Crystal & Space group & Theory & Remark & Energy of mixing from Ag and Pt in the Fm-3m structure [meV/atom] \\
\hline
AgPt & P4/mmm & revPBE & doubtful: the cell and its end members may not have kept one structure & 52.81 \\